Computed values

Formula, Symmetry, System, Functional, Result
InRuO3, Pnma, -, SevenNet-0 (machine-learned potential), softest optical mode frequency at q = 0 (negative if unstable) 58.93 1/cm
ordered Mg0.5Hg0.5S0.25Se0.75, R3m, -, GGA-PBEsol, softest optical mode frequency at q = 0 (negative if unstable) 19.79 1/cm
BaCaSb, P4/nmm, -, PBEsol+D3(BJ), softest optical mode frequency at q = 0 (negative if unstable) 41.32 1/cm
AlBN2, P-4m2, -3% biaxial strain in the (110) plane, GGA-PBEsol, softest optical mode frequency at q = 0 (negative if unstable) 226.4 1/cm; average high-frequency dielectric constant 4.764; long-wavelength refractive index n_∞ averaged over polarisation directions 2.183
EuRuAs, P4/nmm, -, r2SCAN+D3(BJ), softest optical mode frequency at q = 0 (negative if unstable) 93.07 1/cm
Nb3TaRu4, P4/mmm, -, MACE-MPA-0 (machine-learned potential), softest optical mode frequency at q = 0 (negative if unstable) 31.70 1/cm
In3Ga3PSb5, Pm, -, PET-MAD-S 1.6 (machine-learned potential), softest optical mode frequency at q = 0 (negative if unstable) 38.34 1/cm
KCoO2, P6_3/mmc, -, GGA-PBEsol, softest optical mode frequency at q = 0 (negative if unstable) 82.96 1/cm